{"formula": "orthorhombic Co2Si2TiV", "sg": "Pmn21, orthorhombic", "case": "(100) slab, 7.2 Å film", "xc": "LDA", "remark": "doubtful: it includes the strain energy of another functional's geometry", "surface formation energy [J/m^2]": 3.26}
{"formula": "dhcp Al", "case": "(0001) slab, 11.8 Å film", "xc": "PBEsol+D3(BJ)", "density of electronic states g(E) within roughly 0.2 eV on either side of the Fermi level [states/eV per atom]": 0.476}
{"formula": "ε-Au3In", "case": "(001) slab, 10.2 Å film", "xc": "WC", "remark": "doubtful: it includes the strain energy of another functional's geometry", "surface formation energy [J/m^2]": 0.70}
{"formula": "rhombohedral CdHg4Te5", "sg": "R3m, rhombohedral", "case": "(11-20) slab, 4.6 Å film", "xc": "LDA", "CBM depth below vacuum [eV]": 3.64}
{"formula": "trigonal SSeTe2W2", "sg": "P3m1, trigonal", "case": "substitutional Cl on the Te site (Cl_Te) (site 1 of 2), 1 in 8", "xc": "LAK", "remark": "doubtful: it includes the strain energy of another functional's geometry", "ΔE_sub [eV]": 0.12}
{"formula": "monoclinic GeN8Si2Zr3", "sg": "Pm, monoclinic", "xc": "HSE06@PBE", "computed band-gap energy [eV]": 2.80}
{"formula": "monoclinic O6Si2Sn", "sg": "C2, monoclinic", "xc": "LAK", "computed band-gap energy [eV]": 3.90}
{"formula": "orthorhombic O4TiZr", "sg": "Pmmm, orthorhombic", "xc": "SevenNet-0+D3(BJ) (machine-learned potential)", "cell volume per atom [A^3/atom]": 11.9}